Simulation summary

| Crystal | System | Functional | Remark | Result |
|---|---|---|---|---|
| hydroxylated anatase TiO2(001) surface (4.7 terminal OH/nm²) | surface O atom (bonded to H and Ti, and to C of the adsorbate; donating an H bond to O; 0.3 Å above the adsorbate-free surface's top heavy atom) beside intact adsorbed butanal, at a coverage of 0.78/nm² | r2SCAN ΔSCF on r2SCAN+rVV10 geometries | the real surface's full reconstruction is left out; at best metastable, as a reacted form is lower; a bond of the surface opens | core-level O 1s binding energy (from the vacuum level of the adsorbate-free surface, calibrated to one measured line) 539.00 eV; core-level O 1s binding-energy shift (relative to the substrate's own line) 3.35 eV; initial-state part of the O 1s shift (relative to the substrate's own line) 1.63 eV; final-state (screening) part of the O 1s shift (relative to the substrate's own line) 1.72 eV |
| hydroxylated wurtzite ZnO(0001), with 5.6 bridging OH per nm² | surface O atom (bonded to H and 2 Zn; 0.1 Å above the adsorbate-free surface's top heavy atom) beside the adsorbed product of the step OH* + AcOH → OAc* + H2O, coverage 0.92 per nm² | HSE06 ΔSCF on r2SCAN+rVV10 geometries | the slab has an unscreened polarization field; the slab's own field lowers the top's lines by roughly 0.2 eV against the substrate's; the product may have lower forms | core-level O 1s binding energy (from the vacuum level of the adsorbate-free surface, calibrated to one measured line) 534.25 eV; core-level O 1s binding-energy shift (relative to the substrate's own line) 1.14 eV |
| fluorinated m-HfO2(001) with 7.6 bridging F/nm² | surface O atom (bonded to 2 Hf, and to C of the adsorbate; 0.1 Å below the adsorbate-free surface's top heavy atom) beside intact adsorbed hexafluoroacetylacetone (enol), at a coverage of 0.95/nm² | PBEsol ΔSCF on r2SCAN+rVV10 geometries | its lab check passed, but had no case like this; one of several forms of this termination; the surface is metastable, as it has a lower form; at best metastable, as a reacted form is lower | core-level O 1s binding energy (from the vacuum level of the adsorbate-free surface, calibrated to one measured line) 537.97 eV; core-level O 1s binding-energy shift (relative to the substrate's own line) 1.46 eV |
| SiO2(101) (α-cristobalite, single SiOH: 4.9 nm⁻²) | O atom (in C6H16O4V; bonded to C and V; accepting an H bond from O; one of 2 alike) of the adsorbed product of the step O-VO(OiPr)2* + H2O → O-V(OH)2(OiPr)2* (earlier: VO(OiPr)3 binds at O-H and loses OiPr as iPrOH), at a coverage of 0.61/nm² | HSE06 ΔSCF on r2SCAN+rVV10 geometries | its lab check passed, but had no case like this; the product may have lower forms | core-level O 1s binding energy (from the vacuum level of the adsorbate-free surface, calibrated to one measured line) 537.42 eV; core-level O 1s binding-energy shift (relative to the substrate's own line) -0.53 eV |
| hydroxylated monoclinic ZrO2(001), with 7.5 bridging OH per nm² | surface O atom (bonded to H and 2 Zr, and to Ta of the adsorbate; 0.1 Å above the adsorbate-free surface's top heavy atom) beside the adsorbed product of the step O-H* + Ta(NtBu)(NEt2)3 → O-Ta(NtBu)(NEt2)2* + HNEt2, coverage 0.93 per nm² | PBEsol ΔSCF on r2SCAN+rVV10 geometries | its lab check passed, but had no case like this; the product may have lower forms | core-level O 1s binding energy (from the vacuum level of the adsorbate-free surface, calibrated to one measured line) 536.99 eV; core-level O 1s binding-energy shift (relative to the substrate's own line) 1.85 eV |
| hydroxylated α-Al2O3(0001), with 15.3 bridging OH per nm² | surface O atom (bonded to H and 2 Al, and to Al of the adsorbate; donating 2 H bonds to O; 0.1 Å above the adsorbate-free surface's top heavy atom) beside the adsorbed product of the step O-AlMe(OiPr)* + H2O2 → O-Al(OMe)(OiPr)* + H2O (earlier: AlMe2(OiPr) monomer binds at O-H and loses Me as CH4), coverage 0.73 per nm² | PBEsol ΔSCF on r2SCAN+rVV10 geometries | its lab check passed, but had no case like this; the product may have lower forms | core-level O 1s binding energy (from the vacuum level of the adsorbate-free surface, calibrated to one measured line) 536.17 eV; core-level O 1s binding-energy shift (relative to the substrate's own line) 1.82 eV |